DFT results

Crystal & System & Functional & Remark & Result \\
\hline
bare cubic TaN(100), distorted & reaction MoOCl4 → MoOCl3* + Cl*, 1.54 nm² cell & r²SCAN+rVV10 & this method missed its lab check on barriers; a structure isn't fully relaxed; other bonds change too; the ideal slab's distortion is peculiar to this cell & saddle-point energy relative to the isolated reactants -7.30 eV \\
bare W(110) & reaction MoCl5 → MoCl4* + Cl* at a full inhibitor layer of (3-aminopropyl)triethoxysilane (bound by APTES → SiC7H18NO2* + C2H5O*; 1.3 per nm²), less one molecule per cell,, 1.48 nm² cell & rev-vdW-DF2//r²SCAN+rVV10 & not checked against measurements & saddle-point energy relative to the isolated reactants -6.47 eV; ΔETS, inhibited minus uninhibited surface, each at its best site -0.33 eV \\
amorphous HfO2 with 6.7 OH per nm² & reaction HfCl4 → HfCl4* (between the inhibitors) at a full inhibitor layer of pinacolborane (bound by HBpin + H* → BC6H12O2* + H2; 3.3 per nm²), less one molecule per cell,, 1.19 nm² cell & ωB97M-V//r²SCAN+rVV10 & not checked against measurements; one patch of a glass that a learned potential made; the top may be a constrained point on the way into the layer & saddle-point energy relative to the isolated reactants -0.78 eV; activation barrier from the adsorbed state -0.12 eV \\
bare TiN(100) & reaction [C6H5N]H* + MoO2(acac)2 → [C6H5N]MoO2(acac)* + Hacac (MoO2(acac)2 = bis(acetylacetonato)dioxomolybdenum) at a full inhibitor layer of aniline (bound by aniline → C6H6N* + ½ H2; 4.5 per nm²), less one molecule per cell,, 1.78 nm² cell & rev-vdW-DF2//r²SCAN+rVV10 & not checked against measurements; its electronic state is in doubt; the top may be a constrained point on the way into the layer & saddle-point energy relative to the isolated reactants -0.15 eV \\
bare NiSi(010), in the setting Pnma, whose b is the shortest axis & reaction [C4H9S]* + Ru(EtCp)2 → EtCp* + [C4H9S]Ru(EtCp) (Ru(EtCp)2 = bis(ethylcyclopentadienyl)ruthenium) at a full inhibitor layer of butanethiol (bound by BuSH → C4H9S* + H*; 4.4 per nm²), less one molecule per cell,, 1.13 nm² cell & optB88-vdW//r²SCAN+rVV10 & not checked against measurements; from a constrained structure, not a true saddle; the reference layer relaxed to a lower form; the slab has a lower form & saddle-point energy relative to the isolated reactants 2.66 eV; activation barrier from the adsorbed state 3.51 eV \\
bare Mo(110) & reaction [C5H4N]* + MoF6 → F* + [C5H4N]MoF5* at a full inhibitor layer of pyridine (bound by pyridine → C5H4N* + ½ H2; 4.6 per nm²), 1.54 nm² cell & rev-vdW-DF2//r²SCAN+rVV10 & not checked against measurements; from a constrained structure, not a true saddle & saddle-point energy relative to the isolated reactants -0.20 eV \\
bare Cu(111) slab & reaction CoCp(CO)2 → Co(CO)2* + C5H5* (CoCp(CO)2 = dicarbonyl(cyclopentadienyl)cobalt) at a full inhibitor layer of aniline (bound by aniline → C6H6N* + ½ H2; 5.4 per nm²), less one molecule per cell,, 1.48 nm² cell & r²SCAN+rVV10 & not checked against measurements; from a constrained structure, not a true saddle; the inhibitors move aside, over an unknown barrier & saddle-point energy relative to the isolated reactants 2.68 eV; activation barrier from the adsorbed state 3.13 eV; ΔETS, inhibited minus uninhibited surface, each at its best site 3.41 eV \\
a-Al2O3 (7.2 OH/nm²) & reaction O-[C3H9Si]* + MoO2(acac)2 → O-MoO(acac)2(O[C3H9Si])* (MoO2(acac)2 = bis(acetylacetonato)dioxomolybdenum) at a full inhibitor layer of (dimethylamino)trimethylsilane (bound by SiMe3(NMe2) + H* → SiC3H9* + C2H7N; 2.7 per nm²), less one molecule per cell,, 1.11 nm² cell & HSE06-D3(BJ)//r²SCAN+rVV10 & not checked against measurements; an unconfirmed saddle; one patch of a glass that a learned potential made; the slab has a lower form & saddle-point energy relative to the isolated reactants 1.24 eV \\
bare Ru(0001) slab & reaction [C4H9S]* + SiH(NMe2)3 → NMe2* + [C4H9S]SiH(NMe2)2 (SiH(NMe2)3 = tris(dimethylamino)silane) at a full inhibitor layer of butanethiol (bound by BuSH → C4H9S* + ½ H2; 5.7 per nm²), less one molecule per cell,, 1.57 nm² cell & rev-vdW-DF2//r²SCAN+rVV10 & not checked against measurements; from a constrained structure, not a true saddle & saddle-point energy relative to the isolated reactants 4.20 eV; activation barrier from the adsorbed state 4.73 eV \\
a-SiO2 (4.1 OH/nm²) & reaction [C2H3O2]* + RuCpEt(CO)2 → [C2H3O2]Ru(C5H5)Et(CO)* + CO (RuCpEt(CO)2 = dicarbonyl(cyclopentadienyl)(ethyl)ruthenium) at a full inhibitor layer of acetic acid (bound by AcOH + OH* → C2H3O2* + H2O; 3.4 per nm²), less one molecule per cell,, 1.45 nm² cell & optB88-vdW//r²SCAN+rVV10 & not checked against measurements; an unconfirmed saddle; one patch of a glass that a learned potential made; the slab has a lower form & saddle-point energy relative to the isolated reactants 1.44 eV; activation barrier from the adsorbed state 2.35 eV \\
hydroxylated hexagonal La2O3(0001) (10.0 OH/nm²) & reaction MoCl5 → MoCl4* + Cl* at a full inhibitor layer of butanethiol (bound by BuSH + OH* → C4H9S* + H2O; 5.8 per nm²), 1.20 nm² cell & HSE06-D3(BJ)//r²SCAN+rVV10 & not checked against measurements; a structure isn't fully relaxed; a surface atom is drawn up, over an unknown barrier; from a constrained structure, not a true saddle; the slab has a lower form; the surface has many forms, and lower ones may exist & saddle-point energy relative to the isolated reactants 3.11 eV; ΔETS, inhibited minus uninhibited surface, each at its best site 7.73 eV \\
bare C54-phase TiSi2(001) & reaction C4H10O3P* + H2O → BuPO3H2 + OH* at a full inhibitor layer of butylphosphonic acid (bound by BuPO3H2 → PC4H10O3* + H*; 3.8 per nm²), 1.57 nm² cell & optB88-vdW//r²SCAN+rVV10 & r2SCAN+rVV10 missed its lab check on layers' densities and losses; the saddle may be that of another motion; the slab has a lower form & saddle-point energy relative to the isolated reactants 0.08 eV \\
Co native oxide surface model: wurtzite CoO(0001), 5.7 OH/nm², all bridging & reaction HfCl4 → HfCl3* + Cl* at a full inhibitor layer of (dimethylamino)trimethylsilane (bound by SiMe3(NMe2) + H* → SiC3H9* + C2H7N; 2.8 per nm²), 1.40 nm² cell & HSE06-D3(BJ)//r²SCAN+rVV10 & not checked against measurements & saddle-point energy relative to the isolated reactants 0.94 eV; activation barrier from the adsorbed state 1.39 eV; ΔETS, inhibited minus uninhibited surface, each at its best site 3.91 eV \\
hydroxylated wurtzite ZnO(0001), with 5.6 bridging OH per nm² & reaction Ru(tmm)(CO)3 → Ru(tmm)(CO)2* + CO (Ru(tmm)(CO)3 = tricarbonyl(trimethylenemethane)ruthenium) at a full inhibitor layer of (dimethylamino)trimethylsilane (bound by SiMe3(NMe2) + H* → SiC3H9* + C2H7N; 2.8 per nm²), 1.44 nm² cell & rev-vdW-DF2//r²SCAN+rVV10 & not checked against measurements; a structure isn't fully relaxed; from a constrained structure, not a true saddle; the polar slab has an unscreened field & saddle-point energy relative to the isolated reactants 3.35 eV; activation barrier from the adsorbed state 3.68 eV; ΔETS, inhibited minus uninhibited surface, each at its best site 2.55 eV \\
Si0.5Ge0.5(100), with OH on each dimer's Si and H on its Ge, on alternate sides of the row & reaction Ge-H* + Ru(EtCp)2 → Ge-Ru(EtCp)* + EtCpH (Ru(EtCp)2 = bis(ethylcyclopentadienyl)ruthenium) at a full inhibitor layer of (dimethylamino)trimethylsilane (bound by SiMe3(NMe2) + H* → SiC3H9* + C2H7N; 3.3 per nm²), 1.22 nm² cell & HSE06-D3(BJ)//r²SCAN+rVV10 & not checked against measurements; a structure isn't fully relaxed; from a constrained structure, not a true saddle; one random arrangement of the alloy & saddle-point energy relative to the isolated reactants 6.04 eV; activation barrier from the adsorbed state 6.62 eV; ΔETS, inhibited minus uninhibited surface, each at its best site 4.92 eV \\
bare CoSi2(111), ending in a Si-Co-Si trilayer & reaction Hf(NMe2)4 → C8H23HfN4* + H* (by C-H scission; Hf(NMe2)4 = tetrakis(dimethylamido)hafnium) at a full inhibitor layer of butanethiol (bound by BuSH → C4H9S* + H*; 3.6 per nm²), 1.10 nm² cell & r²SCAN+rVV10 & not checked against measurements; from a constrained structure, not a true saddle & saddle-point energy relative to the isolated reactants 1.28 eV; activation barrier from the adsorbed state 2.13 eV; ΔETS, inhibited minus uninhibited surface, each at its best site 3.89 eV \\